Formula & Space group & Functional & Remark & Energy of mixing from In2AsSb and Al2AsSb in the P-4m2 structure [meV/atom] \\
\hline
AlIn3As2Sb2 & Fmm2 & HSE06 & doubtful: it includes the strain energy of another functional's geometry & 2.339 \\
AlInAsSb & Pmm2, no. 25 & LDA & - & 7.589 \\